Simulation summary

1. NaInTe$_2$ [I4/mcm], using the r2SCAN-rVV10 relaxed structure: G0W0@PBE theoretical band gap 1.48 eV